## Cd₂Ba₂OS₃ (#26)
r2SCAN results
ΔHf: -1.72 eV per atom